We ran r2SCAN+rVV10 on ZnBeTe2 [P-4m2] and found that its theoretical minimum vertical band gap in the presence of SOC is 2.11 eV. When tetragonal In2Te5 [I4/m] is calculated with r2SCAN+rVV10, the indium phonon band centre is 112 cm^-1 and the tellurium phonon band centre is 95 cm^-1. When monoclinic AsSBr [P21/c] (temp. 300 K) is calculated with r2SCAN+rVV10, the a-axis lattice thermal conductivity is 0.58 W m⁻¹ K⁻¹, the lattice contribution to the b-axis thermal conductivity is 1.5 W m⁻¹ K⁻¹ and the c-axis lattice thermal conductivity is 1.0 W m⁻¹ K⁻¹. We ran DFT (r2SCAN) on triclinic Ag3(AsF6)F6 [P-1] and found that its net magnetic moment μ is 0.0 μ_B/atom.